Computed values

With PBEsol, we obtain for trigonal In2Al4NSb5 (#156) (with the lattice vectors of In2Ga4NSb5) a calculated electronic band gap of 0.00 eV.
Calculations on orthorhombic GaAlP2 (#31) with PBE yield a Hill-averaged shear modulus G_H of 48.95 GPa, a Young's modulus E in the Hill approximation of 121.9 GPa, a ν_VRH of 0.245, a Vickers hardness predicted by an empirical model of 7.391 GPa and a polycrystalline longitudinal elastic wave velocity v_l of 6.782 km/s.